First-principles data

Crystal & Space group & System & Method & Remark & Result \\
\hline
monoclinic HfO$_{2}$ & - & Ir interstitial, charge 0, spin 1/2, about C1 symmetry, nucleus: O with 4 Hf at 2.06 to 2.38 Å, 2.54 Å from the atom with the most spin & r2SCAN on HSE06 geometries & this charge is never the stable one; in a test radical the isotropic part was over 25% off the all-electron value & a$_{iso}$(¹⁷O) -8.53 MHz; anisotropic ¹⁷O hyperfine coupling constant b (A∥ = a + 2b) -2.33 MHz \\
4H-SiC(0001), with one H on each top Si atom & - & etch step (*C)3Si• + CF4(g) → (*C)3SiF + CF3(g) (the dangling bond taking F from CF4), 0.98 nm² cell & r2SCAN+rVV10 & on the hexagonally stacked one of this polytype's two terraces & position of the slab's highest occupied electronic level after the step and loss of any gaseous product (vacuum level set to zero) -6.31 eV; E$_{LUMO}$ − E$_{vac}$ of the slab (after the step, any gaseous product desorbed) -3.49 eV; change in outward dipole moment per cell after the reaction step and removal of any gaseous product, relative to the surface before the step -0.10 e Å \\
bare Pd(111) slab & - & O atom (in C5MoO5; bonded to C; O-C 1.14 Å) of reacted Mo(CO)6 (split into C5MoO5 (on Pd) and CO (on Pd)), 0.95 nm⁻² coverage & PBEsol ΔSCF on r2SCAN+rVV10 geometries & its lab check passed, but had no case like this; other products may be lower; a charge-transfer final state, so the main line may lie higher & BE(O 1s) relative to the Fermi edge with single-line experimental calibration 532.21 eV \\
beta-Ga$_{2}$O$_{3}$ & - & C substituting for O next to Zn substituting for Ga, charge 0, spin 1/2, on the Ga site with 4 O at a mean 1.84 Å and the O site with 3 Ga at a mean 1.87 Å, about C1 symmetry, nucleus: Ga with 4 O at 1.92 to 2.18 Å and 1 C at 2.00 Å, 2.0 Å from the atom with the most spin & PBEsol on HSE06 geometries & the isotropic part lacks core polarization & isotropic hyperfine parameter a(⁶⁹Ga) -60.9 MHz; dipolar hyperfine coupling T(⁶⁹Ga) (A∥ = A$_{iso}$ + 2T) 4.48 MHz \\
amorphous Al$_{2}$O$_{3}$ surface with OH at an areal density of 7.2 nm⁻² & - & N atom (in NH; bonded to H, and to O of the surface; accepting an H bond from O) of reacted atomic N (turned into NH (with H from the slab, on O)), 0.90 nm⁻² coverage & r2SCAN on r2SCAN+rVV10 geometries & one small patch, and a learned potential made the glass; the surface is metastable, as it has a lower form; other products may be lower & Bader atomic charge q(N) in the electronic ground state -0.36 e; N local magnetic moment (spin part, ground state) 0.49 μB \\
hydroxylated α-cristobalite SiO$_{2}$(101) with 4.9 single silanols per nm² & - & reaction O-WF5* + H2 → O-WHF4* + HF (co-reactant's ligand exchange; following O-H* + WF6 → O-WF5* + HF; the grafted W is bonded to one O of the surface), lateral cell area of 1.63 nm² & transition-state theory on ωB97M-V//r2SCAN+rVV10 & r2SCAN+rVV10 missed its lab check on barriers & lg(r/s⁻¹) per free surface site, gas → TS, 1 Torr, 100 °C -20.6; lg(r/s⁻¹) per free surface site, gas → TS, 1 Torr, 200 °C -15.5; lg(r/s⁻¹) per free surface site, gas → TS, 1 Torr, 300 °C -12.2; lg(r/s⁻¹) per free surface site, gas → TS, 1 Torr, 400 °C -9.9 \\
one Au atom adsorbed on Si(111) with each topmost Si atom capped by a single Cl & - & - & r2SCAN+rVV10 & the adatom is metastable, as it's lower once it enters or rearranges the surface; may depend on the cell and k-mesh & shortest distance to an Si atom at the most stable adsorption site 2.49 Å; height above the topmost atom of the clean surface at the most stable adsorption site -0.66 Å; net Bader charge at the lowest-energy adsorption site -0.19 e; adatom local spin magnetic moment, magnitude, by Hirshfeld analysis at the energetically most favourable site 0.00 μB \\
C & Fd$\bar{3}$m, No. 227 & substitutional Be atom next to a substitutional N atom, net charge 0, electron spin 1/2, roughly Cs local symmetry & HSE06 & - & total spin population on the Be atoms 0.12 electrons; total spin population on the C atoms 0.88 electrons; total spin population on the N atoms 0.00 electrons \\
gaseous BH3(NMe3) & - & name: trihydrido(trimethylamine)boron & G0W0@ωB97X-D3(BJ)//ωB97X-D3(BJ) & not checked against measurements & binding energy of occupied level 9, counted from the highest, with levels of like energy grouped 21.1 eV; binding energy of occupied level 10, counted from the highest, with levels of like energy grouped 23.9 eV; binding energy of occupied level 11, counted from the highest, with levels of like energy grouped 30.1 eV \\
bare molybdenum (110) substrate & - & band of the antisymmetric C-H stretch of CH3 bonded to Al (2 modes per cell) at the reacting site after the step AlMe2(OiPr) → AlMe(OiPr)* + Me*, A$_{cell}$ = 1.1 nm² & rev-vdW-DF2 & not checked against measurements; the product may have lower forms & per-cell infrared absorption intensity for light polarized normal to the surface 2.2 km/mol \\
the reaction Co(Me-amd)2* → Co(Me-amd)* + Me-amd* on Co(0001) & - & Me-amd: N,N'-dimethylacetamidinate & harmonic transition-state theory on RPBE//rev-vdW-DF2 & - & log10 of the reverse rate constant in s⁻¹ at 300 °C, per site at unit coverages 1.4; log10 of the reactive uptake coefficient per gas-surface collision at T = 300 °C -17.6 \\
Σ3 (112)[1$\bar{1}$0] symmetric tilt CSL boundary in CsCl-type IrAl with Al substituted by Ta & - & solute coverage of one atom per 0.88 nm² & GGA-PBEsol & not checked against measurements & effect of solute on work of separation, per solute atom, Rice-Wang (positive = cohesion-enhancing, negative = embrittling), ground-state solute site on either fracture surface -0.70 eV \\
rutile GeO$_{2}$ & P4$_{2}$/mnm, No. 136 & Ge-site vacancy, spin-polarized, total moment 2 μB at charge state -2 and 1 μB at charge state -3 & HISS & from an extrapolated curve; such barriers missed their lab check, and real ones can be far lower & classical hole trapping barrier from configuration-coordinate potential energy curves, defect charge -3 before capture 0.18 eV \\
amorphous ternary oxide containing indium and gallium in a mole ratio of 1 to 1 & - & Ga atom (bonded to 5 O; to 4 O without the defect; 3.84 Å from the defect) at an O vacancy (charge +2; the missing O was bonded to 4 In; nearest metals In at 2.1 Å, In at 2.2 Å, In at 2.2 Å, In at 2.2 Å and Ga at 3.4 Å) & HSE06 on r2SCAN geometries & such values missed their lab check; a learned potential made the glass & ⁷¹Ga C_Q 15.6 MHz \\
ZnO & - & Ir substituting for Zn, charge +2, spin 1/2, about Cs symmetry, nucleus: O with 1 Ir at 1.92 Å and 3 Zn at 2.03 to 2.11 Å, 1.92 Å from the atom with the most spin & r2SCAN on HSE06 geometries & sensitive to the k-mesh & ¹⁷O quadrupole coupling constant 5.20 MHz; Voronoi atomic spin population ρ 0.085 electrons \\
the aqueous cleavage of the B-N bond of B(NH2)2-NHB(NH2)2 (a cluster model of boron nitride) by OH⁻ & - & 3 further explicit waters, etchant at 1 mol/L, associative path & DLPNO-CCSD(T)/CBS//B3LYP-D4 plus ωB97M-V/SMD solvation & this method missed its lab check & Gibbs free energy of the reactant complex relative to the separated reactants at 25 °C 34.6 kJ mol⁻¹; ΔG$_{TS1}$ relative to the sum of the isolated reactants (B–O bond making, T = 25 °C) 101.3 kJ mol⁻¹; Gibbs energy change from the separated reactants to the first intermediate (adduct) at 25 °C 57.0 kJ mol⁻¹; G$_{rel}$ of the 2nd TS (H transfer, 25 °C, reference: reactants at infinite separation) 77.5 kJ mol⁻¹; ΔG(separated reactants → adduct Int2) at 25 °C 69.9 kJ mol⁻¹; ΔG‡ for B-N bond cleavage via TS3 measured from the separated reactants at 25 °C 79.0 kJ mol⁻¹ \\
reaction Hf(cyclo[C(CH2)CHCHCHCH])(MeCp)* → Hf(MeCp)* + cyclo[C(CH2)CHCHCHCH]* on Si-terminated HfSi(210) (axes b < c < a) & - & - & harmonic transition-state theory on rev-vdW-DF2 & this method missed its lab check on barriers & log10 of the reverse rate constant in s⁻¹ at 300 °C, per site at unit coverages 8.7 \\
pristine TiN (100) facet & - & C atom (bonded to N and 4 Ti of the surface) of reacted CF (split into C (on N and Ti) and F (on Ti)), 0.86 nm⁻² coverage & PBEsol ΔSCF on r2SCAN+rVV10 geometries & its lab check passed, but had no case like this; other products may be lower & BE(C 1s) relative to the Fermi edge with single-line experimental calibration 283.54 eV \\
baddeleyite (ZrO$_{2}$) & - & C substituting for O, O site, CN = 4 (Zr), d$_{avg}$ = 2.21 Å, M = 0 μB (q = 0), 1 μB (q = -1), metastable at q = 0 & HISS & one charge is never the lowest (negative U); a lower electronic state was found; from an extrapolated curve; such values missed their lab check & Franck–Condon relaxation energy in charge state -1 after a vertical transition from charge state 0 4.27 eV \\
the first transition state in the aqueous cleavage of the Ge-O bond of Ge(GeH3)(OH)2-OGeH3 (a cluster model of germanium's native oxide) by acid hydrolysis with H3O⁺ & - & 3 further explicit waters, etchant at 1 mol/L, associative path; at this point: Ge-O forms and H transfer & ωB97M-V/SMD//B3LYP-D4 & - & bond order (Wiberg) of the Ge–O linkage to the departing fragment 0.65; partial charge on the central Ge from IAO population analysis 1.31 e; intrinsic atomic orbital (IAO) charge of the departing oxygen -0.84 e; Wiberg bond index of the forming Ge–O bond 0.09 \\
gas-phase reaction Ru(dmpd)2 + SiH(NH2)3 → RuH(dmpd) + Si(NH2)3(CH(C(CH2)(CH3))2) & - & second reactant: a molecular model of a hydride on nitride; surface modeled: silicon nitride; dmpd: 2,4-dimethylpentadienyl & ωB97M-V//ωB97X-D3(BJ) & another of the model's groups binds in the highest saddle, which may lie too low & Eckart-barrier tunneling enhancement factor at the highest saddle point at 100 °C 1; Eckart-barrier tunneling enhancement factor at the highest saddle point at 200 °C 1; Eckart-barrier tunneling enhancement factor at the highest saddle point at 300 °C 1; Eckart-barrier tunneling enhancement factor at the highest saddle point at 400 °C 1 \\
Ge & - & Sb–vacancy pair, at the measured lattice, charge 0, spin 1/2, about Cs symmetry, nucleus: Sb with 3 Ge at 2.64 to 2.66 Å, part of the defect, 3.56 Å from the atom with the most spin & PBEsol on HSE06 geometries & another electronic state than HSE06's & ¹²¹Sb quadrupolar coupling constant C$_{Q}$ 135 MHz; Voronoi atomic spin population ρ 0.033 electrons \\
GaAlAs$_{2}$ (P-4m2) doped with selenium to 3.4×10²⁰ cm⁻³ (1.56% of the arsenic sites) & - & ordered-alloy model without spin-orbit coupling, periodic arrangement of neutral dopant atoms, undoped bulk r2SCAN cell dimensions & LAK on r2SCAN geometries & not checked against measurements & v$_{doped}$/v$_{undoped}$ (band velocity at the Fermi surface, supercell folding corrected) 0.99; spectral weight of the band crossing E$_{F}$ after unfolding 91 %; projection of the band onto Se atoms at the Fermi surface 2.7 %; host band weight on the substitution site before doping (at the Fermi surface) 0.6 % \\
the aqueous conversion of [Pt(C10H12N2O8)]²⁻ (square planar, singlet, ligand bound by 2 amine N and 2 carboxyl O) to [Pt(C10H12N2O8)(H2O)]²⁻ (square planar, singlet, ligand bound by 2 amine N and 1 carboxyl O) & - & balanced by liquid water; ligand, in any protonation state: ethylenediaminetetraacetate & r2SCAN-D4/SMD//B3LYP-D4 with no outer waters & not checked against measurements & standard Gibbs energy change (ΔG°, 25 °C) 21.9 kJ mol⁻¹ \\
β-Si3N4(0001) with 6.0 NH2 and 6.0 NH per nm² & - & reaction Ga-N-H* + AlMe3 → Ga-N-AlMe2* + CH4 (next cycle's ligand exchange; following N-H* + GaMe3 → N-GaMe2* + CH4 and then N-GaMe2* + NH3 → N-GaMe(NH2)* + CH4 and then N-GaMe(NH2)* + NH3 → N-Ga(NH2)2* + CH4; the grafted Ga is bonded to one N and one NH2 of the surface), 1.50 nm² cell & transition-state theory on rev-vdW-DF2//r2SCAN+rVV10 & r2SCAN+rVV10 missed its lab check on barriers & log_10 r for barrier crossing from the gas phase (r in s⁻¹ per unoccupied site, p = 1 Torr, T = 400 °C) 1.9; base-10 logarithm of the forward reaction rate constant (s⁻¹) from the adsorbed complex at 100 °C -4.3; base-10 logarithm of the forward reaction rate constant (s⁻¹) from the adsorbed complex at 200 °C -0.5; base-10 logarithm of the forward reaction rate constant (s⁻¹) from the adsorbed complex at 300 °C 2.0; base-10 logarithm of the forward reaction rate constant (s⁻¹) from the adsorbed complex at 400 °C 3.8 \\
dissociation of adsorbed H$_{2}$O into adsorbed OH and H on Ru(0001) with 1.9 preadsorbed Cp ligands per nm² & - & lateral cell area: 1.59 nm² & RPBE//rev-vdW-DF2 & - & activation barrier relative to the adsorbed reactant 0.72 eV; E$_{TS}$ − E(separately adsorbed products) 1.06 eV \\